According to r2SCAN+rVV10, Ni2LaSbN (space group #63) has a volume per atom of 16.1 Å^3/atom.

According to MACE-MPA-0 (machine-learned potential), the yttrium iridium germanide YIrGe (space group #62) has a volume per atom of 19.0 Å^3/atom.

According to PET-OMat-S (machine-learned potential), Sc4RuZnGa2 (space group R-3m) has a volume per atom of 18.2 Å^3/atom.

At the r2SCAN level, the lutetium iridium telluride Lu6IrTe2 (space group #189) shows a volume per atom of 24.9 Å^3/atom.

According to MACE-MPA-0 (machine-learned potential), the zirconium cobalt germanide ZrCoGe (space group #129) has a volume per atom of 15.9 Å^3/atom.

At the PET-OMat-S (machine-learned potential) level, the vanadium manganese silicide V5Mn6Si (space group #65) shows a volume per atom of 11.7 Å^3/atom.

According to PBEsol, In2ZnPdIr2TiHf2 (space group #38) has a volume per atom of 17.1 Å^3/atom.

At the r2SCAN level, HfRuCoAl (space group F-43m) shows a volume per atom of 14.3 Å^3/atom.

According to PBEsol, intermetallic ZrIr4Sn6 (space group #121) has a volume per atom of 20.8 Å^3/atom.

According to r2SCAN, intermetallic Rh7Co2 (space group #162) (remark: not the ground state) has a volume per atom of 13.3 Å^3/atom.

At the PBEsol level, the lithium cadmium indium telluride LiCdInTe3 (space group #1) shows a volume per atom of 32.9 Å^3/atom.

At the MEAM (force field) level, intermetallic NiCu3 (space group #123) shows a volume per atom of 11.6 Å^3/atom.